* Tb3OsSi3 (space group C2/m): r²SCAN (remark: 4f moments left out; the magnetic order is undecided) largest atom-resolved magnetic moment 0.10 μB, saturation magnetisation μ_0M_s 0.04 T, Fermi-level spin polarization magnitude 39 %
* CsLaCdSe3 (space group Cmcm): HSE06 computed VBM–CBM gap 3.01 eV
* Ta6W3Re (space group P2_1/m, monoclinic): r²SCAN magnetic moment 0.00 Bohr magnetons per atom
* HfVO4 (space group P2/c, monoclinic), (0 1 0) face, on: cation: r2SCAN+U E_ads(CO) on a metal or metalloid ion -0.38 eV, E_ads(H2O) on a metal or metalloid ion -1.08 eV, E_ads(CO) − E_ads(H2O) on a metal or metalloid ion 0.70 eV